With PBEsol, we obtain for Ti substituting for Sc in ScCuGa2 in P4/mmm (1 in 8) a substitution energy E_sub of 0.16 eV.
With HSE06, we obtain for the (110) surface of Ag₂ClBr in I4̄2d (6.4 Å film) a calculated minimum direct band gap of 3.119 eV.
With HSE06, we obtain for a neutral Mg monovacancy (site 2 of 2) in MgZnO₂ in C222 (24-atom cell) an average outward breathing displacement of the defect's nearest neighbours of 0.324 Å and a largest displacement magnitude among host-lattice atoms of 0.352 Å.
Calculations on Mn₄Co₂SiGe in P4̄m2 with r2SCAN (remark: doubtful: the cells may be in different spin or electronic states, so their differences needn't come from the stated change) yield a ΔH_mix relative to Mn₂CoGe (F4̄3m) and Mn₂CoSi (F4̄3m) of -27.36 meV/atom.